Crystal	Case	Functional	Remark	Result
NH₂-functionalized (101) face of α-cristobalite SiO₂ (4.9 groups/nm²)	cell's unreacted N-H bonds (10, held in place) around the step N-H* + Hf(NEtMe)4 → N-Hf(NEtMe)3* + HNEtMe, 1.6 nm² surface cell	PBEsol Born charges	not checked against measurements; one of several forms of this termination; the product may have lower forms; rough, from few k-points	total IR intensity of their stretching modes after the reaction step (electric field normal to the surface) 40 km/mol
hydroxylated (0001) surface of wurtzite ZnO with 5.6 bridging OH groups per nm²	cell's unreacted O-H bonds (4, held in place) around the step O-H* + SiMe3(NMe2) → O-SiMe3* + HNMe2, 1.1 nm² surface cell	PBEsol Born charges	not checked against measurements; the slab has an unscreened polarization field; the product may have lower forms; rough, from few k-points	total IR intensity of their stretching modes after the reaction step (electric field normal to the surface) 8 km/mol
H-terminated Si(110) (apart from the reaction site)	cell's unreacted Si-H bonds (9, held in place) around the step SiH3CH3(g) → SiH2CH3* + H* (at two bonded surface atoms (bare Si and bare Si)), 1.3 nm² surface cell	PBEsol Born charges	not checked against measurements; rough, from few k-points	combined infrared band strength of their stretches prior to the step, for polarisation normal to the surface 68 km/mol